L10 NiFe (P4/mmm), (101) surface, 12.3 Å film by revPBE → E_vac − EF 4.7 eV
ZrCs2I6 (No. 225) by MACE-MPA-0 (machine-learned potential) → formation energy per atom -1.4 eV atom⁻¹
rutile-type CrO2 by r2SCAN meta-GGA → DOS within ~0.4 eV of EF 0.235 states/eV per atom, spin polarization P close to the Fermi level 100 %, largest local magnetic moment (spin contribution) 2.241 μ_B
corundum-type Ga2O3(0001), d_slab = 13.4 Å by DFT (PBEsol) → calculated band gap 2.8 eV [observed: bulk Ga2O3 (α, corundum, R-3c): band gap 5.1 eV]
In(001) (No. 229), d_slab = 11.4 Å by DFT (PBEsol) → E_vac − EF 3.8 eV [observed: In (I4/mmm): work function 4.09 eV (polycrystal, photoelectric effect)]
TaInO4 (No. 63) by PBE0 → calculated band gap 5.2 eV
ZnS (P42/mnm), (001) surface, 7.6 Å film by DFT (PBEsol) → E_vac − E_CBM 3.5 eV [observed: ZnS (zincblende, F-43m): electron affinity 3.9 eV]
CdCu2 Laves phase (No. 194), silver on the cadmium site (Ag(Cd)), 8.33% Ag-doped by DFT (PBE) → unit-cell parameter a 5.044 Å, c-axis lattice parameter 8.107 Å, average distance from the impurity site to the 16 nearest atoms 2.957 Å, change in average atomic volume -0.522 %
Ta2B(001) (No. 60), d_slab = 5.6 Å by DFT (PBEsol) → mean nearest-neighbor separation 2.219 Å, film thickness measured between the outermost atomic centers 3.409 Å, smallest interatomic separation 2.203 Å
BeGeS3 (No. 160), boron on the germanium site (B(Ge)), site fraction 1/7 by PBE+D3(BJ) → unit-cell parameter a 3.410 Å, c-axis lattice parameter 27.82 Å, average distance from the impurity site to the 6 nearest atoms 2.638 Å, change in average atomic volume 0.514 %
AlGaP2(11-20) (No. 156), d_slab = 5.8 Å by DFT (PBE) → E_vac − E_CBM 4.6 eV
As2Te3, Si substituting for As (6-fold site) in a sheet, 1 in 12 by DFT (PBEsol) (remark: doubtful) → substitutional energy 0.1 eV
V3CN2(10-10) (No. 164), d_slab = 7.6 Å by DFT-LDA → DOS within ~0.2 eV of EF 0.673 states/eV per atom
InGaSe2, sheet by DFT (PBEsol) → mean 2D Young's modulus 58.55 N/m
1T-HfSe2, neutral hafnium self-interstitial (Hf(i)), cell size N_atoms = 27 by PBE+D3(BJ) → greatest distance moved by any host atom 0.083 Å
HfZr4Se10 (R-3m), (0001) surface, 15.0 Å film by DFT (PBEsol) → E_vac − EF 4.9 eV
Ti3LaSi4 (No. 6), neutral silicon monovacancy (V(Si)) (site 2 of 4), cell size N_atoms = 32 by DFT-LDA → mean radial displacement of the defect's first coordination shell (positive outward) -0.056 Å, greatest distance moved by any host atom 0.621 Å
Ge3Sn(10-10) (No. 164), 7.2 Å slab, dangling bonds saturated with H by DFT (PBE) → E_vac − E_CBM 3.8 eV
Al3Cu2Ir(100) (No. 65), d_slab = 8.4 Å by DFT (PBE) → DOS within ~0.2 eV of EF 0.271 states/eV per atom
Ga4Mo2Sc(101) (No. 139), d_slab = 12.3 Å by DFT (PBEsol) → DOS within ~0.2 eV of EF 0.421 states/eV per atom
antiperovskite SnCa3O (No. 221) by DFT (PBE) (remark: doubtful) → vL (polycrystal) 5.572 km s⁻¹, vt (polycrystal) 3.504 km s⁻¹, θD from elastic constants 403.9 K
PbBaSSe (No. 160), neutral selenium monovacancy (V(Se)), vs. pure elements, 28 atoms/cell by PW91 (remark: doubtful: it includes the strain energy of another functional's geometry) → E_f 3.0 eV
SiGeO4(100) (No. 65), d_slab = 12.3 Å by HSE06@PBE → calculated band gap 4.5 eV
Co3Ti3SiGe2 (No. 174) by PET-OMat-S (machine-learned potential) → compression modulus 168 GPa